CoZnAl (F-43m) by rSCAN → volume 14.5 Å³/atom
NaBiSe2 (R-3m), on the lattice of AgBiSe2 by PET-MAD-S 1.6 (machine-learned potential) (remark: without LO-TO splitting) → highest zone-center phonon frequency 182 cm-1
CdAu3 (Pm-3m) by GGA-PBE → Drude plasma energy (mean over directions) 8.314 eV, resistivity times mean free path, ρλ (mean over directions) 9.161 10⁻¹⁶ Ω m²
spinel titanium disulfide by HSE → calculated band gap 0.00 eV; vs experiment: TiS2 (C6, P-3m1): optical gap = 0.7 eV (298 K, Ti1+xS2, x near 0)